RPA@r2SCAN predicts that fluorite-type tin dioxide (Fm-3m) has an energy relative to the Pbcn structure of 270.5 meV/atom. DFT (LDA) predicts that rutile titanium dioxide (P4₂/mnm) (remark: doubtful: it includes the strain energy of another functional's geometry) has an energy relative to the Pbcn structure of 9.43 meV/atom.